Formula, Symmetry, System, Theory, Remark, Result
Co, P6/mmm, "(0001) surface, 6.4 Å film", DFT-r2SCAN, -, density of electronic states g(E) within roughly 0.2 eV on either side of the Fermi level 0.917 states/eV per atom; spin polarisation of the electronic states near the Fermi level -77.49 %; largest on-site spin moment 2.043 μ_B; orbital moment m_orb of the most strongly magnetic element 0.073 μ_B
WPd3, -, "(100) film, about 9 Å thick ({0001} on the underlying hexagonal axes), with Au for the outermost Pd", vdW-DF3-opt2, -, density of electronic states g(E) within roughly 0.2 eV on either side of the Fermi level 0.766 states/eV per atom
V4CrCo, P4/mmm, -, DFT-HSE06, -, density of electronic states g(E) within roughly 0.2 eV on either side of the Fermi level 0.512 states/eV per atom
MgLaCu, P-62m, "(10-10) surface, 19.8 Å film", DFT-PBEsol, -, density of electronic states g(E) within roughly 0.2 eV on either side of the Fermi level 1.009 states/eV per atom
Fe2Sb3, R-3c, "(10-11) surface, 5.2 Å film", AM05, -, density of electronic states g(E) within roughly 0.2 eV on either side of the Fermi level 0.937 states/eV per atom; spin polarisation of the electronic states near the Fermi level -41.46 %; largest on-site spin moment 2.319 μ_B
Al3Ag(110) surface, "P4/nmm, #129", d_slab = 6.1 Å, r2SCAN+SOC, -, density of electronic states g(E) within roughly 0.2 eV on either side of the Fermi level 0.406 states/eV per atom
AlAg5(10-10) surface, "P-3m1, #164", d_slab = 10.0 Å, DFT-r2SCAN, -, density of electronic states g(E) within roughly 0.2 eV on either side of the Fermi level 0.278 states/eV per atom
RuNb4Ta5(101) surface, "P4/mmm, #123", d_slab = 9.5 Å, DFT-PBEsol, -, density of electronic states g(E) within roughly 0.2 eV on either side of the Fermi level 1.000 states/eV per atom
Sn6MgBa2(10-10) surface, "P-3m1, #164", d_slab = 18.0 Å, DFT-HSE06, doubtful, density of electronic states g(E) within roughly 0.2 eV on either side of the Fermi level 0.240 states/eV per atom
Nb2CSi, "P63/mmc, #194", -, r2SCAN+D3(BJ)+SOC, -, density of electronic states g(E) within roughly 0.2 eV on either side of the Fermi level 0.324 states/eV per atom
GaZn4Ba5(110) surface, "P4/mmm, #123", d_slab = 11.3 Å, DFT-HSE06, -, density of electronic states g(E) within roughly 0.2 eV on either side of the Fermi level 0.709 states/eV per atom
Sr4Sb2N(100) surface, "I4/mmm, #139", d_slab = 10.0 Å, DFT-PBEsol, -, density of electronic states g(E) within roughly 0.2 eV on either side of the Fermi level 1.077 states/eV per atom
Y2FeC2, C2/m, -, DFT-HSE06, -, density of electronic states g(E) within roughly 0.2 eV on either side of the Fermi level 0.308 states/eV per atom; spin polarisation of the electronic states near the Fermi level -30.62 %; largest on-site spin moment 2.332 μ_B
C14 Cr2Ti(10-10) surface, -, d_slab = 4.2 Å, DFT (LDA), -, density of electronic states g(E) within roughly 0.2 eV on either side of the Fermi level 1.545 states/eV per atom
WSnS4, Pmmn, "sheet, 2 layers", HISS, -, density of electronic states g(E) within roughly 0.2 eV on either side of the Fermi level 0.178 states/eV per atom
Sn4Cu2Au, -, "(0001)-cut slab, about 9 Å thick, orientation given in the ordered crystal's axes, with lead in place of the outermost tin", DFT-PBEsol, -, density of electronic states g(E) within roughly 0.2 eV on either side of the Fermi level 0.468 states/eV per atom
La8Ag2Al, C2/m, "(110) surface, 9.8 Å film", HISS, -, density of electronic states g(E) within roughly 0.2 eV on either side of the Fermi level 0.996 states/eV per atom
Hf2Y2N3, "C2/m, #12", -, DFT-PBEsol, -, density of electronic states g(E) within roughly 0.2 eV on either side of the Fermi level 0.333 states/eV per atom; polycrystalline shear modulus in the Voigt-Reuss-Hill approximation 113.0 GPa; modulus of elasticity (Hill average) 276.6 GPa; ν (Hill average) 0.224; vL (polycrystal) 5.862 km s⁻¹; transverse elastic wave velocity in the polycrystal 3.496 km s⁻¹
NiAs-type NbS(11-20) surface, -, d_slab = 6.5 Å, SG4, -, density of electronic states g(E) within roughly 0.2 eV on either side of the Fermi level 0.734 states/eV per atom
NiPtTa4, -, "(101)-cut slab, slab thickness of about 8 Å", DFT-r2SCAN, -, density of electronic states g(E) within roughly 0.2 eV on either side of the Fermi level 0.863 states/eV per atom
NiCaGe(100) surface, "P4/nmm, #129", d_slab = 12.4 Å, HISS, -, density of electronic states g(E) within roughly 0.2 eV on either side of the Fermi level 0.444 states/eV per atom
TiYGe(100) surface, "I4/mmm, #139", d_slab = 6.0 Å, DFT-PBEsol, -, density of electronic states g(E) within roughly 0.2 eV on either side of the Fermi level 1.318 states/eV per atom; spin polarisation of the electronic states near the Fermi level 6.21 %; largest on-site spin moment 0.839 μ_B
Co5CuGa4, P4/mmm, "(110) surface, 6.0 Å film", DFT-PBEsol, -, density of electronic states g(E) within roughly 0.2 eV on either side of the Fermi level 1.143 states/eV per atom; spin polarisation of the electronic states near the Fermi level -55.90 %; largest on-site spin moment 1.157 μ_B
AuPtHf2(001) surface, "P21/m, #11", d_slab = 12.6 Å, DFT-PBEsol, -, density of electronic states g(E) within roughly 0.2 eV on either side of the Fermi level 0.699 states/eV per atom